Computed values

* Bi1 N9 [P-1], V_Bi^{×}, 40-atom host supercell: DFT (r2SCAN) total spin magnetic moment of the cell 3 Bohr magnetons, maximum spin magnetic moment on a single atom 0.226 Bohr magnetons
* AlB2-type zirconium diboride [P6/mmm], Al_B, sublattice concentration 1/16: hybrid DFT (HSE06) DOS near EF (about ±0.4 eV) 0.095 states/eV per atom
* Bi1 Cu1 Sr1 (11-20) [P6_3/mmc], 9.2 Å thick layer: DFT (LDA) (remark: doubtful: it includes the strain energy of another functional's geometry) surface energy per unit area 0.8 J m-2
* Ni4 Pd1 S8 [F-43m]: r²SCAN+rVV10 V/N 16 Å³/atom